Calculated properties

At the r²SCAN level, Ru3Ir (Pmm2) (-0.75% biaxial strain in the (010) plane) shows a near-Fermi-level density of states (DOS, window half-width ≈ 0.2 eV) of 0.782 states/eV per atom, an avg. Fermi velocity vF of 6.043 10⁵ m/s, a ΔE vs. the undeformed cell of 3.814 meV per atom and a mean biaxial stress (tension positive) of -5.832 GPa. At the DFT-LDA level, tetragonal SrNbO3 (P4/mbm, #127) (+0.8% strain applied along the [001] axis) shows a near-Fermi-level density of states (DOS, window half-width ≈ 0.2 eV) of 0.248 states/eV per atom, a ΔE vs. the undeformed cell of 0.740 meV per atom and a uniaxial stress (tension positive) of 2.291 GPa. According to optB88-vdW, rhombohedral InBi3Te3 (R3m, #160) (under biaxial strain of +1% in the (0001) plane) (remark: doubtful: the average over energy may be far from the value at the Fermi level itself, and can even change the other way) has a near-Fermi-level density of states (DOS, window half-width ≈ 0.2 eV) of 0.389 states/eV per atom. According to GGA-PBEsol, hexagonal ordered PtS0.5Se0.5 (P-6m2, #187) (in the Ni2SSe lattice) has a near-Fermi-level density of states (DOS, window half-width ≈ 0.2 eV) of 0.407 states/eV per atom. According to GGA-PBE, rhombohedral RuNi (R-3m, #166) (+1.6% equibiaxial strain in (0001), other strain components zero) has a near-Fermi-level density of states (DOS, window half-width ≈ 0.2 eV) of 1.467 states/eV per atom, an avg. Fermi velocity vF of 3.466 10⁵ m/s, a ΔE vs. the undeformed cell of 11.41 meV per atom and a mean biaxial stress (tension positive) of 9.169 GPa. According to GGA-PBE, orthorhombic HfTa2ZrSi4 (Pmm2, #25) (under biaxial strain of +1% in the (001) plane) has a near-Fermi-level density of states (DOS, window half-width ≈ 0.2 eV) of 0.439 states/eV per atom and a mean biaxial stress (tension positive) of 2.083 GPa. According to vdW-DF-cx, orthorhombic W4Ni3 (Fmm2, #42) has a near-Fermi-level density of states (DOS, window half-width ≈ 0.2 eV) of 0.841 states/eV per atom. According to DFT-LDA, tetragonal LaSn2Pb (P4/mmm, #123) has a near-Fermi-level density of states (DOS, window half-width ≈ 0.2 eV) of 0.665 states/eV per atom. At the PBE+D3(BJ) level, orthorhombic ordered RuBr1.5I1.5 (Amm2, #38) shows a near-Fermi-level density of states (DOS, window half-width ≈ 0.2 eV) of 0.765 states/eV per atom. According to PW91, cubic Ta7W (Im-3m, #229) (under biaxial strain of +4.5% in the (001) plane) has a near-Fermi-level density of states (DOS, window half-width ≈ 0.2 eV) of 1.170 states/eV per atom. According to GGA-PBE, a sheet of SnCuO2 (remark: doubtful) has a near-Fermi-level density of states (DOS, window half-width ≈ 0.2 eV) of 0.254 states/eV per atom. At the GGA-PBE level, monoclinic AgCrWS4 (P2/m, #10) shows a near-Fermi-level density of states (DOS, window half-width ≈ 0.2 eV) of 0.308 states/eV per atom, a spin polarisation of the electronic states near the Fermi level of -40.65 % and a largest local magnetic moment (spin contribution) of 2.248 μ_B. At the r²SCAN level, cubic zirconium nitride (under biaxial strain of -1% in the (001) plane) shows a near-Fermi-level density of states (DOS, window half-width ≈ 0.2 eV) of 0.322 states/eV per atom, an avg. Fermi velocity vF of 10.45 10⁵ m/s, a ΔE vs. the undeformed cell of 5.011 meV per atom and a mean biaxial stress (tension positive) of -6.568 GPa. According to GGA-PBE, orthorhombic VNb2TaSi4 (Pmm2, #25) has a near-Fermi-level density of states (DOS, window half-width ≈ 0.2 eV) of 0.439 states/eV per atom. According to DFT-LDA, hexagonal Ni6BAs2 (P-62m, #189) (in the Ni6BSi2 lattice) has a near-Fermi-level density of states (DOS, window half-width ≈ 0.2 eV) of 0.179 states/eV per atom. According to rVV10, trigonal WSnTe4 (P3m1, #156) has a near-Fermi-level density of states (DOS, window half-width ≈ 0.2 eV) of 0.700 states/eV per atom.